First-principles data

crystal, symmetry, case, method, remark, E_form [eV per atom]
monoclinic As4Se5, "P21/m, #11", -, PBEsol+D3, doubtful: it includes the strain energy of another functional's geometry, 0.00
ZnHgV2O7, C2, C2 order with 33% unlike pairs, DFT (r2SCAN), -, -1.99
orthorhombic Ge3Pb5, "Fmm2, #42", -, DFT (PBEsol), -, 0.30
monoclinic Ba4PtNi, "C2/m, #12", -, BEEF-vdW, -, -0.37
tetragonal CsAgBr2F, "I4/mmm, #139", -, DFT (r2SCAN), -, -1.44
monoclinic Zn4HfGeO8, "C2/m, #12", -, SevenNet-l3i5 (machine-learned potential), -, -1.87
tetragonal Ti3Mo2Ru5, "P4/mmm, #123", -, DFT (r2SCAN), -, -0.40
trigonal TaSiC2, "P3m1, #156", -, rev-vdW-DF2, doubtful: it includes the strain energy of another functional's geometry, 0.02
Zn3GeS2Se2, Cmmm, -, hybrid DFT (HSE06), doubtful: it includes the strain energy of another functional's geometry, -0.44
orthorhombic ordered In0.25Al0.75P0.75Sb0.25, "Pmm2, #25", -, DFT (LDA), -, -0.36
orthorhombic LaHfNO2, "Pmma, #51", -, DFT (r2SCAN), -, -3.10
tetragonal TiCu2Zn, "P4/mmm, #123", -, DFT (r2SCAN), -, -0.10
rhombohedral LuSiO, "R-3m, #166", -, DFT (PBEsol), -, -2.21
rhombohedral PbMnO2, "R-3m, #166", -, PBE+U, -, -1.53
TaWPtS6, Cm, -, PET-MAD-S 1.6 (machine-learned potential), doubtful: it includes the strain energy of another functional's geometry, -0.79
triclinic CuAlSTe, "P1, #1", -, DFT (PBEsol), doubtful: it relaxed to a cell whose proportions differ from the given one's by over 8%, -0.47
monoclinic Sn6S2SeTe3, "C2/m, #12", -, hybrid DFT (HSE06), doubtful: it includes the strain energy of another functional's geometry, -0.29
rhombohedral Sc2GeAt2, "R-3m, #166", -, HSE06+D3(BJ), doubtful: it includes the strain energy of another functional's geometry, -1.30
TaO, I-4m2, -, rSCAN, doubtful: it includes the strain energy of another functional's geometry, -1.53
Lu2Ru2O7, Fd-3m, -, MACE-MPA-0 (machine-learned potential), -, -2.34
trigonal KIrS2, "P-3m1, #164", -, r2SCAN+D3(BJ), -, -0.95
triclinic Ti3VMo4Pd4, "P-1, #2", -, DFT (PBEsol), -, -0.37
monoclinic Zr2Co2Cu, "C2/c, #15", -, PET-OMat-S (machine-learned potential), -, -0.27
rhombohedral CdRhBr6, "R-3, #148", -, SevenNet-0 (machine-learned potential), -, -0.60